With optB88-vdW//rev-vdW-DF2, we obtain for the reaction Ru(hfac)2(CO)2* → Ru(CF3C(O)CC(CF3)O)(hfac)(CO)2* + H* on Ru(0001) precovered with 0.6 hfac per nm² (1.59 nm² cell, hfac: hexafluoroacetylacetonate) (remark: the same calculation in rev-vdW-DF2 missed its lab check on clean surfaces' barriers; any barrier to entering the layer is left out) a transition-state energy relative to the gas-phase reactant of -2.60 eV.
Calculations on nitrogen incorporated on the oxygen sublattice in A-lanthanum oxide (net spin 1 μB at charge 0 and 0 μB at charge -1) with HISS (remark: the host also self-traps holes; such values missed their lab check) yield an E_em for hole capture at q = -1 (vertical, if radiative) of 2.11 eV and a vertical optical transition energy for hole ionization at q = 0 of 3.95 eV.